{"compound": "H-covered Ge(100)-p(2×1) with all dimers doubly occupied (one H per dimer Ge)", "system": "Mo atom (in ClMoO2; bonded to 2 O and Cl, and to Ge of the surface) of the adsorbed product of the step Ge-H* + MoO2Cl2 → Ge-MoO2Cl* + HCl, at a coverage of 0.78/nm²", "method": "HSE06 ΔSCF on r²SCAN+rVV10 geometries", "remark": "not checked against measurements; the product may have lower forms; less sure, as electrons probably drifted into a level that the hole pulls down; less sure for a transition metal in a compound", "Mo 3d5/2 core-level shift relative to Mo bonded to 2 O and 2 Cl in gas-phase MoO₂Cl₂ [eV]": -4.52}